First-principles data

Zn_Al near the a-Al2O3/a-InGaZn4O7 interface, distance to interface 2 = 0.9 Å, in a-Al2O3, O coordination number 5 | HSE06 (remark: one site in one model; the glass itself may hold the carrier; not converged with the cell's size; this method missed its lab check; includes rebonding) | vertical transition level relative to the a-InGaZn4O7 valence band maximum, q = 0 → -1: 2.77 eV | reorganization energy in the final charge state, q = 0 → -1: 1.79 eV | ΔQ between the relaxed geometries of charge states 0 and -1: 5.5 amu^½ Å